{"formula": "MnIn4SnSe8", "sg": "R3m", "xc": "r2SCAN+rVV10", "magnetisation μ_0M [T]": 0.16, "spin polarization at the Fermi level [%]": 59}